Computed values

[r2SCAN] amorphous In-Ga oxide (In:Ga = 2:1), O atom (bonded to 4 In; 3.16 Å from the defect) at an O vacancy holding two H (charge +2; as one H on metal and a hydroxyl; the missing O was bonded to 4 In; nearest metals In at 2.1 Å, In at 2.2 Å, In at 2.5 Å, In at 2.6 Å and Ga at 3.6 Å) (remark: not checked against measurements; a learned potential made the glass; without the cell's charged background, about 0.2 eV higher per unit of positive charge; with the core hole its sign may differ): O 1s BE shift (initial state only) vs. mean O BE of the defect-free film = 0.39 eV, initial-state chemical shift of the O 1s XPS binding energy from the same atom's defect-free value = 0.17 eV
[r2SCAN] amorphous In-Ga oxide (In:Ga = 1:1), In atom (neighbours O at 1.99, 2.05 and 2.19 Å; H at 1.76 Å; nearest metal In at 3.21 Å; 1.76 Å from the defect) at an O vacancy holding one H (charge +1; as H on metal; the missing O was bonded to 3 In and 1 Ga; nearest metals In at 2.5 Å, In at 2.5 Å, In at 2.7 Å, Ga at 2.7 Å and In at 3.0 Å) (remark: such values missed their lab check, which had only other elements; a learned potential made the glass; includes a lasting rearrangement of the glass): ¹¹⁵In nuclear quadrupole coupling constant (C_Q) = 383 MHz, quadrupole asymmetry parameter η = 0.41
[optB88-vdW//rev-vdW-DF2] HCOOH(ads) on (CH3)3CN-precovered Mo(110) with a (CH3)3CN areal density of 1.7 × 10^14 cm⁻², slab cell with a surface area of 1.75 nm² (remark: the same calculation in rev-vdW-DF2 missed its lab check on clean surfaces; the clean surface's cell may differ in width): ΔE_ads relative to the clean surface (positive = weaker adsorption) = -0.06 eV
[r2SCAN ΔSCF on r2SCAN+rVV10 geometries] hydroxylated α-cristobalite SiO2(101) (single silanols, 4.9 OH/nm²), Y atom (bonded to 15 C, and to O of the surface) of intact adsorbed Y(EtCp)3, 0.61 nm⁻² coverage (remark: its lab check passed, but had no case like this; its calibration, in a metal, may not carry over; less sure for a transition metal in a compound): EB(Y 3d5/2) (adsorbate-free surface E_vac = 0, calibrated to one experimental line) = 162.05 eV
[r2SCAN+rVV10 on rescaled r2SCAN geometries] Hf in P63/mmc, interstitial B, most stable site, B next to 6 Hf, B taken from α-rhombohedral B (remark: the same calculation in r2SCAN missed its lab check on heats of solution): dissolution energy neglecting zero-point vibrations = -0.63 eV
[PBEsol] TiO2:In (rutile, 2 In_Ti + 1 V_O in 24 f.u.), most stable of the configurations considered, sp. gr. P1, a ≤ b (ideal rutile axes), single domain at 0 K, cell fixed at its stress-free shape and volume (remark: the same calculation in r2SCAN+rVV10 missed its lab check; the rutile cell can't hold a distortion that may lower it; a very soft mode makes the permittivity uncertain along one axis; the cell is polar, so this may be a frozen ferroelectric's response; undoped rutile TiO2 comes out much too soft): mean static relative permittivity = 321, static dielectric constant along a = 177, static dielectric tensor component εbb = 149, static relative permittivity along the c axis = 640
[RPBE//rev-vdW-DF2] the reaction CH3CHC* → CH2CHC* + H* on Sc/Si-terminated ScSi(010) (axes c < a < b) (remark: not checked against measurements): surface reaction energy ΔE, each adsorbate in its own cell = 0.02 eV
[r2SCAN] Si DB with three O nearest neighbours near the interface of SiO2/4H-SiC, polar faces, 4.6 Å into the amorphous SiO2 from interface 1, the Si face, (0001), of 4H-SiC against SiO2, total charge +1, reaction: Si-H → bare Si + H on a nearby anion (remark: one path at one site in one model; the products have a lower arrangement; the same calculation in HSE06 missed its lab check): reverse barrier = 0.50 eV
[HSE06] ordered In0.5Al0.5P in P-4m2, tetragonal, Fe interstitial defect (remark: a lower state may be missing; this method missed its lab check on levels): zero-phonon line for electron capture in charge state +2 = 1.50 eV, Franck-Condon shift dFC for capture of an electron by a center of charge +2 = 0.16 eV, mean phonon energy Eph for capture of an electron by the +2 charge state = 34 meV, Huang–Rhys factor (lower bound) for electron capture in the +2 charge state = 4.7, classical ΔEb for nonradiative electron capture at charge +2 = 2.83 eV, luminescence band maximum for radiative capture of an electron by the defect with charge +2 = 1.34 eV
[LDA on r2SCAN+rVV10 geometries] Pca2_1 Hf0.5Zr0.5O2 (011) slab in vacuum (6 cation layers), polar axis along c, alternating Hf and Zr planes, 3 H2O adsorbed on each surface and 1 H⁺ transferred from the positive to the negative surface per 37 Å² cell (remark: not checked against measurements; the bare film is only metastable): E_ads(H2O) per cell vs. the bare slab (negative = favourable) = -11.690 eV
[rev-vdW-DF2] C/TiSi(210) (Si–Ti-terminated surface), axes b < c < a, 1.0 C atoms/nm², most stable site: C vibrational frequency (lowest of three modes, frozen lattice) = 292 cm-1, median of the three carbon vibration frequencies in the rigid-lattice approximation = 518 cm-1, wavenumber ν̃ of the highest of three localised carbon vibrations in a static lattice = 828 cm-1
[HISS] Ga dangling bond (backed by two As and one O) with Ge in place of the Ga near the interface of Al2O3 on cation-terminated In0.5Ga0.5As(001), 0.3 Å into In0.5Ga0.5As from its cation-terminated (001) underside, which forms interface 2 with Al2O3 (remark: one site in one model; the defect moves or rebonds away from this site; the same calculation in HSE06 missed its lab check): thermodynamic charge-state transition energy (+2/+1) from the valence band top of In0.5Ga0.5As = 0.21 eV, thermodynamic charge-state transition energy (+1/0) from the valence band top of In0.5Ga0.5As = 0.27 eV
[ωB97X-D3(BJ)] transition state of the gas-phase abstraction Cu(hfac)(cod) + OH → Cu(cyclo[CH2CH2CHCHCH2CHCHCH])(hfac) + H2O, doublet path; cod: 1,5-cyclooctadiene, hfac: hexafluoroacetylacetonate: abs(ν_imag) = 1547 cm-1, d(Cu–O) of the additional bond between the reactants = 1.92 Å, Cu-O Mayer bond order (extra bond between the reactants) = 0.66, Σq_Hirshfeld (atoms of reactant 1) = 0.22 e, net spin population on the first reactant fragment = 0.88
[r2SCAN] amorphous Ga2O3, Ga atom (bonded to 4 O; 3.74 Å from the defect) at interstitial H (charge -1; as H on metal; nearest metals Ga at 1.5 Å, Ga at 2.4 Å, Ga at 3.1 Å, Ga at 3.2 Å and Ga at 3.3 Å) (remark: such values missed their lab check; a learned potential made the glass; usually not the lowest form at this charge): NQCC C_Q for Ga-71 = 21.3 MHz, quadrupole asymmetry parameter η = 0.81
[r2SCAN] amorphous Ga-Zn-O with Ga:Zn = 1:1, Ga atom (bonded to 4 O; 2.74 Å from the defect) at an O vacancy holding two H (charge +2; as one H on metal and a hydroxyl; the missing O was bonded to 2 Ga and 1 Zn; nearest metals Ga at 1.8 Å, Zn at 2.2 Å, Ga at 2.9 Å, Zn at 3.1 Å and Ga at 3.2 Å) (remark: such values missed their lab check; a learned potential made the glass): NQCC C_Q for Ga-71 = 9.7 MHz, quadrupole asymmetry parameter η = 0.78
[HSE06] N on Si's site with added H near the interface of pseudomorphic Si0.75Ge0.25 on Si(001), located in Si0.75Ge0.25, interface 1 at a distance of 7.9 Å (remark: one site in one model; shallow levels aren't counted; the passivant doesn't stay bonded at the defect): defect charge q stable over the whole Si0.75Ge0.25 bandgap = 0.00 e
[r2SCAN on HSE06 geometries] hexagonal La2O3 in P-3m1, N on O's site next to interstitial H, charge +1, spin 1/2, on the O site with 6 La at a mean 2.73 Å, about C1 symmetry, nucleus: N with 1 H at 1.03 Å and 6 La at 2.78 to 2.92 Å, part of the defect and with the most spin (remark: this charge is never the stable one): ¹⁴N nuclear quadrupole coupling constant = -5.32 MHz, atomic spin population (Voronoi partitioning) = 0.752 electrons
[optB88-vdW on rev-vdW-DF2 geometries] hydroxylated α-Al2O3(1-102), with 4.1 terminal OH and 4.1 bridging OH per nm², ordered monolayer of the aminosilane C22H49NSi (O-H* + R-SiMe2(NMe2) → O-SiMe2R* + HNMe2, R = octadecyl), 2.74 molecules per nm², 2 per cell (remark: not checked against measurements): SAM formation energy per molecule vs the unfunctionalized surface and gas-phase precursor (negative if exothermic) = -2.81 eV
[ωB97M-V//ωB97X-D3(BJ)] post-reaction complex for the gas-phase ligand metathesis RuO(CH3)2F2 + Al(CH3)3 → RuO(CH3)3F + Al(CH3)2F, spin multiplicity 1 (remark: not checked against measurements): enthalpy change from the free reactants at 298 K = -284.6 kJ mol⁻¹
[HSE06] indium gallium zinc oxide (InGaZnO4) in P2/m, monoclinic, antisite Zn on the Ga sublattice next to Li incorporated on the Zn sublattice, Ga and Zn ordered in rows, charge -1, spin 1/2, about C1 symmetry, nucleus: O with 1 Li at 1.95 Å and 2 Zn at 1.97 to 2.01 Å, with the most spin: ¹⁷O HFC principal value Aii (lowest in magnitude) = 79.5 MHz, ¹⁷O principal hyperfine coupling constant (middle by magnitude) = 81.3 MHz, oxygen-17 hyperfine interaction tensor eigenvalue farthest from zero = -308 MHz, core spin-polarisation contribution to A_iso(¹⁷O) = 111 MHz
[PBEsol ΔSCF on r2SCAN+rVV10 geometries] clean monoclinic HfO2(-111) surface, surface Hf atom (bonded to 5 O, and to O of the adsorbate; 1.1 Å below the adsorbate-free surface's top heavy atom) beside intact adsorbed EtCOOH, 0.76 nm⁻² coverage (remark: its lab check passed, but had no case like this; at best metastable, as a reacted form is lower; a bond of the surface opens; less sure for a transition metal in a compound): Hf 4f7/2 relative binding energy (substrate line set to zero) = -0.09 eV
[transition-state theory on RPBE with PBEsol's prefactor] lone Ir adatom at a square-microfaceted A step on Pt(111) (remark: the same calculation in r2SCAN+rVV10 missed its lab check on barriers; functionals disagree on its spin; the prefactor is assumed, and may be tenfold off): exchange-mediated step-descent rate per path, 25 °C = 4.9e+10 s⁻¹, exchange-mediated step-descent rate per path, 100 °C = 1.1e+11 s⁻¹
[PBEsol on r2SCAN geometries] Rh_i in amorphous TeO2, charge q = -1, EF − E_VBM = Eg/2, mean of the per-cell minimum-energy sites (remark: not checked against measurements; a learned potential made the glass): solution energy with bulk rhodium as the reference state = 0.96 eV, solution energy relative to a free rhodium atom = -5.72 eV
[r2SCAN ΔSCF on r2SCAN+rVV10 geometries] bare Cu2O(111), Al atom (in CH3Al; bonded to C, and to 3 O of the surface) of reacted AlMe3 (split into CH3Al (on O), CH3 (on O) and CH3CuO (with CuO from the slab, with no bond to the surface)), coverage 0.81 per nm² (remark: not checked against measurements; another termination may be more stable; the surface is metastable, as it has a lower form; includes a rearrangement of the slab; other products may be lower): Al 2p3/2 chemical shift referenced to Al bonded to 3 C in trimethylaluminum (TMA) vapor = -0.87 eV, ΔBE_initial(Al 2p3/2) vs. Al bonded to 3 C in gas-phase AlMe3 = 0.79 eV, screening contribution to the Al 2p3/2 binding-energy shift relative to gas-phase TMA (Al bonded to 3 C) = -1.66 eV